formula, symmetry, system, method, remark, substitution energy [eV]
ThSi2-type YSi2, I41/amd, "As substituting for Si, 1 in 20", optB88-vdW, doubtful: it includes the strain energy of another functional's geometry, 0.05